Computed values

- am-SiO2 with a surface concentration of 4.1 Si-CH3 moieties per nm², C atom (in a molecule with no bond to the surface; bonded to H and 2 N) of intact adsorbed imidazole, adsorbed at an areal density of 0.69/nm²: r²SCAN ΔSCF on r²SCAN+rVV10 geometries (remark: its lab check passed, but had no case like this; one small patch, and a learned potential made the glass) core-level C 1s binding energy (from the vacuum level of the adsorbate-free surface, calibrated to one measured line) 290.53 eV
- bare α-Al2O3(0001), C atom (in CH3In; bonded to 3 H and In) of reacted InMe3 (split into CH3In (on O) and 2 × CH3 (on Al)), coverage 0.73 per nm²: HSE06 ΔSCF on r²SCAN+rVV10 geometries (remark: its lab check passed, but had no case like this; other products may be lower) core-level C 1s binding energy (from the vacuum level of the adsorbate-free surface, calibrated to one measured line) 289.27 eV